Calculated properties

compound, space group, method, result
scandium palladium germanide Sc₆PdGe₂, "P-62m, hexagonal", r2SCAN, unscreened intraband plasma energy 2.01 eV; minimum Drude plasma frequency over polarization directions 1.20 eV; energy of the lowest-lying plasmon 14.25 eV; solar absorptance of an opaque sample 50 %; daylight transmittance of a 10 nm film 33 %; width of the hyperbolic frequency range 0.00 eV
Ti4W2C3P3, C2/c, r2SCAN, interband contribution to ε_2 at 0.5 eV 51; interband contribution to ε_2 at 0.75 eV 40; interband contribution to ε_2 at 1 eV 34; interband contribution to ε_2 at 1.25 eV 31; interband contribution to ε_2 at 1.5 eV 26; interband contribution to ε_2 at 2 eV 21